Computed values

Rh(CH2CHCH)* → Rh* + CH2CHCH* on the Rh(100) surface / harmonic transition-state theory on optB88-vdW//rev-vdW-DF2 (remark: the same calculation in rev-vdW-DF2 missed its lab check on barriers) / log10(k_f/s⁻¹) at 200 °C: 10.4 / log10(k_f/s⁻¹) at 300 °C: 10.9 / log10(k_f/s⁻¹) at 400 °C: 11.2 / log10(k_rev/s⁻¹) at 300 °C, per site at unit coverages: 10.0
hydroxylated monoclinic HfO2(001), with 7.6 bridging OH per nm², Al atom (in AlCl2; bonded to 2 Cl, and to 3 O of the surface) of reacted AlCl3 (split into AlCl2 (on Hf and O) and Cl (on Hf)), coverage 0.95 per nm² / r2SCAN+rVV10 (remark: other products may be lower) / min. Al-Cl bond distance: 2.13 Å / longest Al–Cl bond length: 2.30 Å / shortest adsorbate–surface Al–O distance: 1.78 Å / maximum bond length r_max(Al–O_surf): 1.93 Å / height h above the top non-H atom of the adsorbate-free slab: 0.8 Å
amorphous mixed oxide of indium, gallium and zinc in the atomic proportions 5:1:3, In atom (bonded to 5 O at 2.07 to 2.29 Å) (the lower in coupling of 2 such), defect-free quenched configuration #6 / LAK on r2SCAN geometries (remark: such values missed their lab check, which had only other elements; a learned potential made the glass) / ¹¹⁵In C_Q: -200 MHz
pristine (10-10) facet of AlN, reaction Si2H6(g) → SiH3* + SiH3* (dissociative adsorption; SiH3 goes to the N atom and SiH3 to the Al atom) at two top atoms that face each other across a trough (bare Al and bare N), A_cell = 1.23 nm² / RPBE//r2SCAN+rVV10 (remark: not checked against measurements; other bonds change too; the product isn't quite the equation's) / relative energy of the product (non-interacting reactants taken as zero): -1.03 eV
beta-trisilicon tetranitride [P63/m, no. 176], magnesium–magnesium complex (Mg_Si–Mg_Si), lowest-energy configuration for each charge state / HSE06 (remark: the pair may not be bound; not checked against measurements) / charge-state transition level (-3/-2) referenced to the VBM: 2.35 eV / pressure coefficient of the (-2/-3) transition level relative to the valence band maximum: 29 meV/GPa / d[E_C − ε(-2/-3)]/dP: -16 meV/GPa
P-4m2 Si3Ge containing P_Si substitutional defects at 1.9×10²⁰ cm⁻³ (0.521% of all Si sites), ordered-alloy host, neutral dopant superlattice, 4 Si nearest neighbors, lattice fixed at the undoped r2SCAN value, -42m site, without SOC / LAK on r2SCAN geometries (remark: not checked against measurements; another form is close in energy, and other methods may prefer it) / free electrons per dopant: 1
rhombohedral LaAlO3 [R-3c], interstitial Li, in the lowest form on its migration path / PBEsol (remark: rough, as the host's stress is far from linear; depends on the cell's size; not checked against measurements) / V_rel (q = +1, E_F = VBM): 7.4 Å³ / relaxation volume of the defect with charge +1, electron chemical potential at the CBM: 6.2 Å³
hexagonal lanthanum sesquioxide [P-3m1, no. 164], silicon–yttrium complex (Si_La–Y_La), charge 0, spin 1/2, about Cs symmetry, nucleus: La with 7 O at 2.35 to 2.75 Å, 6.64 Å from the atom with the most spin, mean of 2 alike / PBEsol on HSE06 geometries (remark: this charge is never the stable one; the isotropic part lacks core polarization) / ¹³⁹La isotropic hyperfine coupling constant: 14.8 MHz / lanthanum-139 axial hyperfine parameter b (with A∥ = a + 2b): -0.23 MHz
Au adatom on single-layer 1T-PtSe2 / r2SCAN+rVV10 (remark: this method missed its lab check on metal adatoms; may depend on the cell and k-mesh) / adsorption energy referenced to the isolated gas-phase atom (negative if bound): -1.552 eV
amorphous gallium zinc oxide with an atomic Ga:Zn ratio of 2:1, O atom (bonded to 2 Ga and 1 Zn at 1.88 to 1.99 Å), defect-free quenched configuration #7 / LAK on r2SCAN geometries (remark: such values missed their lab check; a learned potential made the glass) / ¹⁷O quadrupole coupling constant (C_Q): 2.58 MHz
hafnium zirconate (HfZrO4) [Pc, no. 7], carbon replacing oxygen (C_O), O site, CN = 2 Hf + 2 Zr, ⟨d⟩ = 2.19 Å, M = 0 μB (q = +4) and 1 μB (q = +3), metastable geometry for q = +4 / HISS (remark: it has rearranged away from the named sites; such values missed their lab check) / full width at half maximum of the emission band at 0 K for electron capture at charge +4: 0.58 eV
individual Pt adatom at the Pd(111) B-step with triangular microfacets / PBEsol (remark: the same calculation in r2SCAN+rVV10 missed its lab check on barriers; the adatom is metastable, as it's lower once it enters or rearranges the surface; the program warned about an electronic state) / upper-terrace diffusion barrier (hopping): 0.150 eV / step-edge diffusion barrier (hopping along the step's foot): 0.712 eV / step-down diffusion barrier via the hopping mechanism, relative to the upper-edge site: 0.844 eV / excess energy of the hop-down transition state over the terrace-hop transition state: 0.630 eV / E_a for step descent by exchange (initial state at the upper step edge): 0.218 eV / ES barrier for descent by exchange, E_saddle(step) − E_saddle(terrace): 0.004 eV
CuAu-I ordered InGaAs2, osmium replacing gallium (Os_Ga), In and Ga in alternate (001) planes (the real alloy is mostly random), charge +1, atom: In with 4 As at 2.62 to 2.68 Å, 4.2 Å from the defect / PBEsol ΔSCF on r2SCAN geometries (remark: such values missed their lab check, which had only other elements; one k-point can split like atoms by about 0.3 eV) / In 3d core-level binding energy shift from the defect-free crystal: 0.10 eV
AlH(CH3) adsorbed on Al-terminated θ-CuAl2(001) precovered with 6.8 I per nm², 1.46 nm² cell / optB88-vdW//rev-vdW-DF2 (remark: the same calculation in rev-vdW-DF2 missed its lab check on clean surfaces; the surface itself rearranges) / formation energy from bulk Al and gaseous CH4: -0.52 eV
amorphous mixed oxide of indium, gallium and zinc in the atomic proportions 2:1:1, O atom (bonded to 3 In and 1 Ga; 3.28 Å from the defect) at an O vacancy with one H 2.6 Å away (charge -1; as H on metal; the missing O was bonded to 3 In; the metals nearest to the vacant site are In at 1.7 Å, In at 1.8 Å, In at 2.3 Å, In at 3.1 Å and Ga at 3.4 Å) / r2SCAN (remark: not checked against measurements; a learned potential made the glass; it may ionize in a larger cell; metals trap two of the electrons, and in HSE06 such forms are almost never as stable as charge +1; without the cell's charged background, about 0.2 eV higher per unit of positive charge; with the core hole its sign may differ) / initial-state ΔBE(O 1s) vs. the O mean in the defect-free film: 0.49 eV / O 1s binding energy shift without final-state effects, relative to the same atom in the absence of the defect: -0.11 eV
anatase titanium(IV) oxide, copper replacing titanium (Cu_Ti), net spin moment: 4 μB for charge +1, 3 μB for charge 0 / HISS (remark: the same atoms are lower as another defect; the host also self-traps holes; such values missed their lab check) / optical ionization energy (vertical) for hole detrapping from charge +1: 2.55 eV
amorphous indium zinc oxide with an atomic In:Zn ratio of 5:1, In atom (bonded to 5 O at 2.07 to 2.23 Å), defect-free quenched configuration #4 / LAK on r2SCAN geometries (remark: such values missed their lab check, which had only other elements; a learned potential made the glass) / ¹¹⁵In C_Q: -140 MHz
amorphous indium gallium oxide with an atomic In:Ga ratio of 1:2, O atom (bonded to 1 In and 2 Ga at 1.86 to 2.29 Å), defect-free quenched configuration #5 / LAK on r2SCAN geometries (remark: such values missed their lab check; a learned potential made the glass) / ¹⁷O quadrupole coupling constant (C_Q): 6.19 MHz
the aqueous reaction HF + [SiF3(OAl(OH)3)]⁻ → SiF4 + [Al(OH)4]⁻, undissociated molecules at 1 mol/L in pure water, no explicit solvent / ωB97M-V/SMD//B3LYP-D4 (remark: checked against only a few measurements; the continuum hydrates HF too weakly; continuum solvation is poor at so high a charge) / Gibbs free energy of reaction at 25 °C: 29.8 kJ mol⁻¹ / reaction energy (electronic, no ZPE or thermal corrections): 39.2 kJ mol⁻¹
alpha-quartz SiO2 [P3221], As on Si's site next to Zr on Si's site, net spin 0 μB at charge +1 and 1 μB at charge 0 / r2SCAN (remark: one charge is never the lowest (negative U); such energies were too low in their lab check) / vertical photoluminescence energy for electron capture at charge +1: 0.82 eV / vertical photoionization energy for electron emission from charge state 0: 6.11 eV / vertical emission energy for radiative hole capture at charge state 0: 0.50 eV / optical ionization energy (vertical) for hole detrapping from charge +1: 5.79 eV
WSe2 (2H polytype, P63/mmc) containing 6.7×10²⁰ Mo atoms per cm³ on 4.17% of its W lattice sites, bulk layered structure, periodically repeated neutral impurities, r2SCAN+rVV10 lattice of the pure host, spin-orbit coupling not included / HSE06 on r2SCAN+rVV10 geometries (remark: not checked against measurements) / relative conduction band velocity at E_F assuming one electron per dopant (doped over undoped, with the dopant-array band-folding correction): 0.98 / Bloch character of the unfolded conduction band at the filling level for one electron per dopant atom: 98 % / site-projected CB weight on Mo (at the filling level for 1 electron/dopant): 7.3 % / host CB weight on the substitution site before doping (at E_F for one electron per dopant): 3.2 %
gas-phase dissociative ionization e⁻ + Sc(NH2)(OEt)2 → Sc(OEt)2 + NH2⁺ + 2 e⁻ / B2GP-PLYP-D3(BJ)//ωB97X-D3(BJ) (remark: not checked against measurements) / 0 K thermochemical limit for the reaction: 15.31 eV
short-circuited asymmetric capacitor of tetragonal PbTiO3 (001) (P4mm) on SrRuO3(001) with SrO termination, topped by Ir(001), 17 cation planes thick, ending in TiO2, cubic perovskite SrRuO3 and fcc Ir strained to fit the film, abrupt single-domain model, polarized away from the top interface, reached by spontaneous reversal from the opposite polarity, at the interface that the polarization points away from / r2SCAN+rVV10 (remark: not checked against measurements; the film reconstructed here) / areal number density of film O to electrode Ir contacts: 13.3 per nm² / minimum distance between O in the film and Ir in the electrode: 2.04 Å / average O(film)–Ir(electrode) contact distance: 2.04 Å / areal number density of film Ti to electrode Ir contacts: 26.6 per nm² / minimum distance between Ti in the film and Ir in the electrode: 2.98 Å / average Ti(film)–Ir(electrode) contact distance: 2.98 Å
amorphous Ga2O3 (a-Ga2O3), O vacancy holding one H (charge 0; as H on metal; the missing O was bonded to 4 Ga; nearest metals Ga at 1.7 Å, Ga at 2.2 Å, Ga at 2.2 Å, Ga at 2.3 Å and Ga at 3.4 Å) / LAK on r2SCAN geometries (remark: not checked against measurements; a learned potential made the glass; this form is never the stable one in HSE06) / In, Ga and H hyperfine-induced ESR width (SD of the full spectrum about its centre): 207.8 mT / overall ESR hyperfine broadening from In, Ga and H nuclei (standard deviation σ, single dominant nucleus excluded): 8.9 mT / spin-density participation ratio normalised to a cell of about 180 atoms: 0.020
amorphous mixed oxide of indium, gallium and zinc in the atomic proportions 1:3:2, O atom (neighbours Ga at 1.79 Å (which has 4 O), Zn at 1.93 Å (5 O), In at 2.02 Å (4 O); 2.49 Å from the defect) at an O vacancy with one H 2.4 Å away (charge 0; as H on metal; the missing O was bonded to 2 In, 1 Ga and 1 Zn; the metals nearest to the vacant site are In at 2.0 Å, In at 2.1 Å, Ga at 2.2 Å, Zn at 2.5 Å and Zn at 3.6 Å) / LAK on r2SCAN geometries (remark: a learned potential made the glass; this form is never the stable one in HSE06) / spin-up minus spin-down s-electron count in the atomic PAW sphere: 0.004 electrons / α minus β p-electron population in the atom's PAW sphere: 0.053 electrons
hafnium diboride (HfB2) [P6/mmm, no. 191], vacancy-mediated migration of silver, on the Hf sublattice, in a pair with one Hf vacancy / RPBE on r2SCAN geometries (remark: not checked against measurements; activation energies built on it missed their lab check) / E_m in the (001) plane: 4.88 eV / upper bound on the migration barrier for three-dimensional diffusion: 8.55 eV / E_saddle,max (solute hops) − E_min (solute–vacancy pair): 0.59 eV
bare Ir(111), gain peak (mostly the umbrella of CH3 bonded to C) in the infrared difference spectrum (after less before, reacting groups only, field normal to the surface, 20 cm-1 line width) of the step ZnEt2 → ZnEt* + Et*, 1.0 nm² cell / r2SCAN+rVV10 (remark: such values missed their lab check in r2SCAN+rVV10; noisy force constants; the product may have lower forms) / harmonic normal-mode frequency: 1389 cm⁻¹
amorphous mixed oxide of indium, gallium and zinc in the atomic proportions 2:1:2, In atom (with a share of the trapped electrons; neighbours O at 2.21, 2.22, 2.34 and 2.64 Å; nearest metal Ga at 3.09 Å; 1.89 Å from the defect) at an O vacancy (charge 0; the missing O was bonded to 2 In and 1 Zn; nearest metals In at 1.9 Å, Zn at 2.3 Å, Zn at 2.6 Å, In at 2.7 Å and Zn at 3.2 Å) / HSE06 on r2SCAN geometries (remark: such values missed their lab check, which had only other elements; a learned potential made the glass; it may ionize in a larger cell) / ¹¹⁵In C_Q: -211 MHz / η_Q: 0.31
periclase (magnesium monoxide), titanium–hydrogen complex (Ti_Mg–H_i), charge 0, spin 1/2, about Cs symmetry, nucleus: Ti with 1 H at 1.62 Å and 6 O at 2.15 to 2.18 Å, part of the defect and with the most spin / HSE06 (remark: transition-metal guests' couplings missed their lab check; much of the isotropic part may be the PAW potential's error; the orbital term is left out, and may be large) / principal value of A(⁴⁷Ti) with the smallest magnitude: 28.7 MHz / intermediate-magnitude principal value of the ⁴⁷Ti hyperfine tensor: 29.6 MHz / principal titanium-47 hyperfine parameter of greatest magnitude: 78.2 MHz / core correction A_1c to the isotropic ⁴⁷Ti HFCC: 58.8 MHz
W on Ga's site with added H near the interface of amorphous Al2O3 on β-Ga2O3(-201), 0.3 Å inside β-phase Ga2O3 from interface #1 / r2SCAN (remark: one site in one model; one charge is only metastable; not checked against measurements) / (+1/0) defect level above E_V of β-Ga2O3: 3.10 eV
single tantalum adatom on a bare TaC(100) surface / transition-state theory on rev-vdW-DF2 with r2SCAN+rVV10's prefactor (remark: the same calculation in r2SCAN+rVV10 missed its lab check on barriers) / jump rate per path along the easiest diffusion direction at 25 °C: 2.8e+07 s⁻¹ / jump rate per path along the easiest diffusion direction at 100 °C: 3.1e+08 s⁻¹ / jump rate per path along the easiest diffusion direction at 250 °C: 4.8e+09 s⁻¹ / jump rate per path along the easiest diffusion direction at 400 °C: 2.2e+10 s⁻¹
zircon-type ZrSiO4, interstitial palladium (Pd_i) / r2SCAN with HSE06 band edges (remark: a lower state may be missing; such peaks were too low in GaN) / peak emission energy E_em for hole capture at charge 0 (if radiative): 2.29 eV